Simulation summary

When DyLiPCl (No. 160) is calculated with PBE+D3(BJ), the mean atomic volume is 21 Å^3/atom.
When Al2PAs (No. 160) (-2.4% biaxial strain in the (0001) plane) is calculated with PET-OMat-S (machine-learned potential), the mean atomic volume is 21 Å^3/atom.
We ran MACE-MPA-0+D3(BJ) (machine-learned potential) on HfMgO3 (No. 155) and found that its mean atomic volume is 12 Å^3/atom.
We ran DFT-PBE on SnTiPb2O6 (No. 123) and found that its mean atomic volume is 13 Å^3/atom.
We ran DFT-PBEsol on H2Mg2SiO5 (No. 44) (-1% biaxial strain in the (001) plane) and found that its mean atomic volume is 11 Å^3/atom.
When Ge2SSe3 (No. 5) (+1% biaxial strain in the (100) plane) is calculated with SevenNet-0 (machine-learned potential), the mean atomic volume is 29 Å^3/atom.
When ZnCdTe2 (No. 160) is calculated with bond-order (force field), the mean atomic volume is 31 Å^3/atom.
We ran PET-OMat-S (machine-learned potential) on Co6MoW (No. 187) (at 2.5 GPa) and found that its mean atomic volume is 11 Å^3/atom.